Computed values

r2SCAN+rVV10 run on monoclinic PdS6WZr (Cm, no. 8), ultrathin sheet, 1 layer (remark: doubtful) finished: electron work function = 6.05 eV
PBEsol run on Pt2Mo-type VNi2 (Immm), (100) surface, 6.3 Å film finished: electron work function = 4.48 eV
PBEsol run on TiSi (Cmmm), (100) surface, 7.2 Å film finished: electron work function = 3.95 eV
LDA run on monoclinic MoSi2Ti(010) surface (P2_1/m, no. 11), 7.9 Å film finished: electron work function = 4.78 eV
rev-vdW-DF2 run on monoclinic S2Se2SnZr (P2/m, no. 10), ultrathin sheet, 2 layers finished: electron work function = 6.31 eV
LDA run on trigonal C3NbTa2(10-10) surface (P-3m1, no. 164), 5.4 Å film finished: electron work function = 4.53 eV
PBE run on AuMg, thin (110)-oriented layer, about 9 Å thick, with Y for the outermost Mg finished: electron work function = 3.03 eV
revPBE run on orthorhombic CoCuPt2(110) surface (Pmmm, no. 47), 4.3 Å film finished: electron work function = 5.03 eV
PBEsol run on monoclinic Ba2Ge4Ni5(100) surface (C2/m, no. 12), 16.2 Å film finished: electron work function = 3.02 eV
PBE run on trigonal GePbSi4(11-20) surface (P3m1, no. 156), 6.1 Å film finished: electron work function = 4.48 eV
LDA run on cobalt disilicide, thin (110)-oriented layer, about 8 Å thick, with Cu for the outermost Si (remark: doubtful) finished: electron work function = 4.98 eV
PBEsol run on AsNbSi, thin (100)-oriented layer, about 10 Å thick, with Ga for the outermost As finished: electron work function = 4.48 eV